InGaZnO4 in the amorphous state, O atom (bonded to 1 Ga and 2 Zn; 3.07 Å from the defect) at an O vacancy (charge 0; the missing O was bonded to 3 In and 1 Zn; nearest metals In at 1.7 Å, Zn at 1.7 Å, In at 2.3 Å, In at 2.6 Å and Ga at 3.6 Å) / DFT-r2SCAN (remark: such values missed their lab check; a learned potential made the glass) / ¹⁷O C_Q: 5.26 MHz / EFG tensor asymmetry: 0.39
gas-phase DEA channel Ru(CO)2 + e⁻ → Ru(CO)⁻ + CO / r2SCAN-D4//ωB97X-D3(BJ) (remark: not checked against measurements) / thermochemical onset at 0 K: 0.86 eV
PtGe2 (platinum digermanide) (space group #58), r2SCAN structure, axes c < a < b / LAK + Boltzmann transport with a constant mean free path (remark: the same calculation in r2SCAN missed its lab check) / apparent carrier concentration from the magnitude of the mean Hall coefficient at 295 K: 1.10 ×10²² cm⁻³ / carrier Hall mobility normalised to a mean free path of 1 nm at 295 K: 3.22 cm²/(V s)
amorphous 3:1:2 indium-gallium-zinc oxide, In atom (with a share of the trapped electrons; neighbours O at 2.16, 2.16, 2.21, 2.29 and 2.29 Å; nearest metal In at 2.96 Å; 1.89 Å from the defect) at an O vacancy (charge 0; the missing O was bonded to 2 In and 1 Ga; nearest metals In at 1.7 Å, In at 1.9 Å, Ga at 2.3 Å, In at 3.3 Å and In at 3.7 Å) / HSE06 ΔSCF on r2SCAN geometries (remark: not checked against measurements; a learned potential made the glass; it may ionize in a larger cell) / core-electron binding energy shift ΔCEBE of In 3d from the In mean in the defect-free film: -0.86 eV
gas-phase dissociative ionization e⁻ + Ti(OEt)4 → Ti(OEt)3 + OEt⁺ (rearranged) + 2 e⁻ / ωB97M-V//ωB97X-D3(BJ) (remark: not checked against measurements) / thermochemical onset at 0 K: 10.13 eV
bare tungsten(110), reaction Hf(NMe2)4 → Hf(NMe2)3* + NMe2* (Hf(NMe2)4 = tetrakis(dimethylamido)hafnium) at a full inhibitor layer of pyridine (bound by pyridine → C5H4N* + ½ H2; 4.7 per nm²), 1.48 nm² cell / optB88-vdW//r2SCAN+rVV10 (remark: not checked against measurements; a higher saddle may lie on the way; an unconfirmed saddle; the inhibitors move aside, over an unknown barrier) / saddle-point energy relative to the isolated reactants: 2.55 eV / E_a from the adsorbed state: 3.40 eV / transition-state destabilization by the inhibitor (positive if raised), inhibited minus uninhibited surface at their respective best sites: 5.51 eV
gaseous AlMe3(NCMe), name: (acetonitrile)trimethylaluminium / ωB97X-D3(BJ) / Al(center)–C(ligand) distance: 1.974 Å / Al–N distance: 2.084 Å / ∠C–Al–C: 117 ° / bond angle ∠(C–Al–N): 99 °
bilayer of WSSe (S-W-Se from the bottom) midway between AbA BcB and AbA CaC stacking, sites lettered from the bottom, anions in capitals / DFT (LDA) (remark: not checked against measurements) / stacking energy relative to AbA BcB: 22.77 meV per unit cell / van der Waals gap (distance between facing atomic planes): 3.148 Å / potential step (top vacuum minus bottom vacuum): 1308.1 mV
gas-phase reaction e + TaF5(PH3) → TaF4(PH3) + F⁺ + 2e / B2GP-PLYP-D3(BJ)//ωB97X-D3(BJ) (remark: not checked against measurements) / thermochemical onset at 0 K: 23.59 eV
reactant complex of the gas-phase oxidative addition RhCp + CH4 → RhH(CH3)Cp, triplet / r2SCAN-D4//ωB97X-D3(BJ) (remark: not checked against measurements) / 298 K enthalpy referenced to the isolated reactants: -56.8 kJ/mol
elementary step Al(N(CH3)2)Cl* → N(CH3)2* + AlCl* over NiAl(110) (Al/Ni-terminated) / harmonic transition-state theory on optB88-vdW//rev-vdW-DF2 (remark: the same calculation in rev-vdW-DF2 missed its lab check on barriers) / log10(k_f/s⁻¹) at 200 °C: 2.4 / log10(k_f/s⁻¹) at 300 °C: 4.3 / log10(k_f/s⁻¹) at 400 °C: 5.7 / log10 of the site-normalized backward rate constant in s⁻¹ at unit coverages, 300 °C: 11.7
gaseous FeI(CO)3, name: tricarbonyliodoiron / B2GP-PLYP-D3(BJ)//ωB97X-D3(BJ) (remark: not checked against measurements; a ground state's spin is unsure; spin-contaminated) / adiabatic electron affinity EA_ad: 2.10 eV
gaseous InMe2(acac), name: (acetylacetonato)dimethylindium / ωB97X-D3(BJ) / In(center)–C(ligand) distance: 2.130 Å / In(center)–O(ligand) distance: 2.162 Å / ∠C–In–C: 140 ° / bond angle ∠(C–In–O): 105 ° / ∠O–In–O: 86 °
As(O)H2 → AsH2 + O (gas phase) / r2SCAN-D4//ωB97X-D3(BJ) (remark: not checked against measurements) / 0 K bond dissociation energy: 3.48 eV
rutile TiO2 with 1 Zr for Ti in 16 formula units, stress-free, space group Fmmm, the ideal rutile cell's axes a ≤ b / DFT (LDA) (remark: the same calculation in r2SCAN+rVV10 missed its lab check; functionals disagree on whether it's polar; undoped rutile TiO2 comes out much too soft) / soft phonon frequency for polarization along a: 52 cm⁻¹ / frequency of the b-polarised soft phonon: 52 cm⁻¹ / frequency of the c-polarised soft phonon: 53 cm⁻¹ / fraction of the a-axis ionic permittivity due to the soft mode: 0.19 / proportion of the ionic dielectric response along b arising from the soft phonon: 0.19 / fractional soft-mode contribution to ε_ion along c: 0.56
fragmentation of a free FeBr molecule into Fe⁺ + Br⁻ by inelastic electron scattering / B2GP-PLYP-D3(BJ)//ωB97X-D3(BJ) (remark: not checked against measurements; a ground state's spin is unsure) / thermochemical onset at 0 K: 7.37 eV
TiB2 (titanium diboride) (space group #191), Ru replacing Ti (Ru_Ti) / optB86b-vdW on r2SCAN geometries (remark: not checked against measurements; may not be converged with the cell's size) / E_sol(Ru), μ_Ru = E_bulk(Ru), μ_Ti = E_bulk(Ti): 3.94 eV
the gas-phase dissociative ionization e⁻ + MoOCl(OtBu) → MoOCl + OtBu⁺ (rearranged) + 2 e⁻ / ωB97M-V//ωB97X-D3(BJ) (remark: not checked against measurements) / thermochemical onset at 0 K: 10.07 eV
wurtzite GaN doped with 16.7% Sc on the cation sites, (0001) film at +1% biaxial strain, one quasi-random Ga40Sc8N48 cell, single domain / DFT-r2SCAN (remark: the same calculation in r2SCAN+rVV10 missed its lab check) / piezoelectric charge constant d33,f of a clamped film, perpendicular to the film plane: 4.72 pm/V
amorphous In-Ga-Zn oxide (In:Ga:Zn = 4:1:1), In atom (with a share of the trapped electrons; neighbours O at 2.18, 2.21, 2.27 and 2.55 Å; nearest metal In at 2.73 Å; 3.71 Å from the defect) at an O vacancy holding one H (charge -1; as H on metal; the missing O was bonded to 3 In and 1 Zn; nearest metals Zn at 1.6 Å, In at 2.1 Å, In at 2.2 Å, In at 3.6 Å and In at 3.7 Å) / DFT-r2SCAN (remark: such values missed their lab check, which had only other elements; a learned potential made the glass; it may ionize in a larger cell; metals trap two of the electrons, and in HSE06 such forms are almost never as stable as charge +1; includes a lasting rearrangement of the glass) / C_Q (e²qQ/h) of ¹¹⁵In: -338 MHz / EFG tensor asymmetry: 0.84
a free-standing (001) film of 6 cation layers cut from polar orthorhombic (Pca21) Hf0.5Zr0.5O2, polar axis c, Hf and Zr in alternate planes, 1×2 cell, with 2 × (OH⁻ added on the positive face and H⁺ added on the negative face), doped with 2 Gd for Hf and 1 O vacancy per 53 Å² cell, dopants in the outermost cation layer at the polarization's positive face / r2SCAN+rVV10 (remark: not checked against measurements; includes a lasting rearrangement of the host; sensitive to the arrangement of H) / change in the vacuum level difference across the slab relative to the undoped slab (positively polarised face minus negatively polarised face): 0.02 eV
SiClI3* → SiClI2* + I* on the Si-terminated tetragonal MoSi2(112) surface / RPBE//rev-vdW-DF2 (remark: the saddle is mainly another motion than the bond's breaking; further bonds break past the saddle) / apparent activation energy relative to the gas-phase reactant: -0.50 eV
single Mo adatom on Ge-substituted Ru(0001) (Ge in 1/4 of the top layer) / transition-state theory on RPBE with PBEsol's prefactor (remark: not checked against measurements; the added element's arrangement is assumed; the prefactor is assumed, and may be tenfold off) / exchange rate per path with a surface atom at 25 °C: 0.0014 s⁻¹ / exchange rate per path with a surface atom at 100 °C: 1.6 s⁻¹ / exchange rate per path with a surface atom at 250 °C: 5400 s⁻¹ / exchange rate per path with a surface atom at 400 °C: 480000 s⁻¹
amorphous indium zinc oxide (In:Zn = 1:5 in atomic ratio) with interstitial oxygen, at a site where it rests at charge 0 as a peroxide ion, with O bonded to In at 2.19 Å, Zn at 2.32 Å, and O bonded to Zn at 1.99 Å, Zn at 2.02 Å, In at 2.34 Å, Fermi level at the conduction band minimum, against ½O2 / DFT-HSE06 (remark: a learned potential made the glass; not checked against measurements, and a related check on crystals missed; a single hole may be bound too weakly; one site in one model) / charged-state formation energy (q = -1): -0.20 eV
β-Si3N4(0001) surface with OH and NH densities of 6.0 and 6.0 nm⁻², respectively, reaction O-H* + HfCp(NMe2)3 → O-Hf(NMe2)3* + CpH (HfCp(NMe2)3 = (cyclopentadienyl)tris(dimethylamido)hafnium), 1.50 nm² cell / rev-vdW-DF2//r2SCAN+rVV10 (remark: not checked against measurements; the gaseous product is hardly bound there; the slab has a lower form) / E(adsorbed products) − E(separated reactants): -0.01 eV
CH3CHCH3* on Ni/Si-terminated NiSi(111) / RPBE//rev-vdW-DF2 (remark: the same calculation in rev-vdW-DF2 missed its lab check) / formation energy (reference species: CH4(g), H2(g)): 1.69 eV
amorphous 2:2:1 indium-gallium-zinc oxide, Ga atom (bonded to 5 O; 3.82 Å from the defect) at interstitial H (charge -1; as H on metal; nearest metals Zn at 1.6 Å, In at 1.9 Å, In at 3.0 Å, Zn at 3.3 Å and Zn at 3.3 Å) / LAK on r2SCAN geometries (remark: such values missed their lab check; a learned potential made the glass; usually not the lowest form at this charge; includes a lasting rearrangement of the glass) / ⁷¹Ga quadrupolar coupling constant C_Q: -9.8 MHz
amorphous In-Zn oxide (In:Zn = 5:1), In atom (bonded to 5 O; 3.25 Å from the defect) at interstitial H (charge +1; as a hydroxyl; nearest metals In at 2.5 Å, In at 2.7 Å, In at 2.8 Å, In at 2.8 Å and In at 2.9 Å) / LAK on r2SCAN geometries (remark: such values missed their lab check, which had only other elements; a learned potential made the glass) / C_Q (e²qQ/h) of ¹¹⁵In: -182 MHz
hydroxylated MgO(111), with 13.1 bridging OH per nm², after adsorbing 2.2 HF per nm², removal of one surface atom as MgF2(g), 0.92 nm² cell / rev-vdW-DF2//r2SCAN+rVV10 (remark: not checked against measurements; a rebuilt layer, which a real surface needn't reach; an upper bound) / energy of removal at the most favourable site found, using surface ligands where any are needed: 6.22 eV
gaseous AsMe2(iPr) / PBE0-D3(BJ) / μ: 1.06 D / E_HOMO: -6.43 eV / calculated HOMO-LUMO energy gap: 6.27 eV / ZPE correction to the electronic energy: 440.1 kJ/mol / standard-state entropy at 298 K: 398 J/(mol K) / harmonic ν̃ of the most intense IR band: 3033 cm⁻¹
germanium-I, substitutional Ti impurity (Ti_Ge), neutral, 1e20 defects/cm³ / r2SCAN + T-matrix and Boltzmann transport (remark: this method missed its lab check) / LTC at room temperature with a 20 nm boundary MFP: 6.67 W m-1 K-1 / LTC at room temperature with a 100 nm boundary MFP: 12.4 W m-1 K-1 / LTC at room temperature with a 1000 nm boundary MFP: 20.0 W m-1 K-1
non-crystalline Ga-Zn oxide of metal composition Ga:Zn = 2:1, O atom (bonded to 2 Ga and 1 Zn at 1.82 to 1.96 Å), defect-free, quenched sample 2 / HSE06 on r2SCAN geometries (remark: such values missed their lab check; a learned potential made the glass) / ¹⁷O C_Q: 5.30 MHz